First-principles data

formula & space group & system & functional & remark & result \\
\hline
YRe$_{2}$SiC & #63 & [001], [010] shear strain component = +3% & PET-MAD-S 1.6 (machine-learned potential) & - & energy relative to the unstrained cell 3.608 meV/atom; shear stress 2.484 GPa \\
GeAs$_{2}$S$_{2}$Te$_{2}$ & #160 & - & rev-vdW-DF2 & - & energy of formation 0.0 eV/atom \\
In3AsSb2 & Imm2 & at 1 GPa & PET-OMat-S (machine-learned potential) & - & volume 33 Å³/atom \\
scandium gallium aluminum oxide (ScGa$_{2}$AlO$_{6}$) & #8 & under 3 GPa & PET-OMat-S+D3(BJ) (machine-learned potential) & - & volume 10 Å³/atom \\
Pt2Ge & P63/mmc & at 15 GPa & SCAN & - & density of states within about 0.2 eV of the Fermi level 0.584 states/eV per atom \\
CoNi3Al4 & R3 & - & r2SCAN meta-GGA & - & theoretical band gap 0.0 eV \\
In3Bi & Fm-3m & on the lattice of Li3Bi & r2SCAN meta-GGA & doubtful & density of states within about 0.2 eV of the Fermi level 0.485 states/eV per atom; mean Fermi velocity 11.52 10⁵ m/s \\
tungsten molybdenum oxide (WMoO$_{6}$) & #38 & +1.5% [010] uniaxial strain & DFT (PBE) & without LO-TO splitting & top optical phonon 946 cm-1 \\